Simulation summary

DD-r²SCAN run on diamond (carbon), Re(C) defect, in its lowest form at each charge finished: acceptor ionization energy (0/-) = 3.37 eV, dε(0/-1)/dP, referenced to the VBM = 1 meV/GPa, shift per unit pressure of the (0/-1) trap depth measured from the conduction band edge, EC − ET = 4 meV/GPa
DD-r²SCAN run on monoclinic hafnium(IV) oxide, W(Hf) defect, net spin 2 μB at charge -2 and 1 μB at charge -3, in a metastable form at charge -2 (remark: one charge is never the lowest (negative U); the same atoms are lower as another defect) finished: (2-/3-) triple acceptor level above the valence band = 5.83 eV, (2-/3-) triple acceptor level below the conduction band = 0.75 eV
r²SCAN with HSE06 band edges run on 3C-carborundum (#216), Ti(i) defect (remark: a lower state may be missing; less sure for a partly filled d or f shell) finished: (2+/+) double donor level above the valence band = 1.75 eV, (2+/+) double donor level below the conduction band = 0.48 eV, (+/0) donor level above the valence band = 2.17 eV, donor ionization energy (+/0) = 0.06 eV
r²SCAN+rVV10 run on Se atom adsorbed on the surface of a freestanding 1T-HfSe2 monolayer (remark: the carrier is lower when delocalised; one charge is never the lowest in HSE06 (negative U); such values missed their lab check) finished: (2+/+) double donor level above the valence band = -0.46 eV, (2+/+) double donor level below the conduction band = 1.41 eV, ε(+2/+1) − E_vac = -6.35 eV, (+/0) donor level above the valence band = -0.52 eV, donor ionization energy (+/0) = 1.47 eV, ε(+1/0) − E_vac = -6.42 eV